Calculations on the reaction O-H* + O-Co(iPr-amd)* → (O)2Co* + HiPr-amd (later ligand exchange; following O-H* + Co(iPr-amd)2 → O-Co(iPr-amd)* + HiPr-amd; the grafted Co is bonded to one O of the surface; iPr-amd = N,N'-diisopropylacetamidinato) on amorphous SiO2 with 4.1 OH per nm² (1.45 nm² cell) with rev-vdW-DF2//r²SCAN+rVV10 (remark: r2SCAN+rVV10 missed its lab check on barriers; a spin crossing wasn't calculated; may be largely strain; one patch of a glass that a learned potential made; the reference surface isn't in its lowest form) yield an E$_{a}$ from the start of the path of 0.05 eV, a ΔE‡_rev (adsorbed products) of 0.71 eV and an overall barrier height, largest energy difference between any state and a later, higher one, counting desorption of 2.07 eV.
With HSE06-D3(BJ)//r²SCAN+rVV10, we obtain for the reaction O-H* + AlMe2(OiPr) → O-AlMe(OiPr)* + CH4 (first ligand exchange) on Ge(100)-(2×1) with each dimer carrying OH on one atom and H on the other, OH always on the same side of the row (periodic surface cell, 1.28 nm²) (remark: r2SCAN+rVV10 missed its lab check on barriers) an energy barrier measured from the adsorbed state of 0.96 eV, an energy of the transition state above the separated reactants of -0.98 eV and a ΔE‡_rev (adsorbed products) of 1.27 eV.
With HSE06-D3(BJ)//r²SCAN+rVV10, we obtain for the etch step (*Si)2(*SiF)SiF + HF(g) → (*Si)2SiF2 + *SiHF (HF breaking the Si-Si dimer bond; biaxially strained by +2%) on Si(100)(2×1) with two F atoms per dimer (one on each Si) (supercell cross-section 1.23 nm²) (remark: r2SCAN+rVV10 missed its lab check on barriers) an activation energy E$_{a}$ with respect to the adsorbed reactant state of 1.58 eV.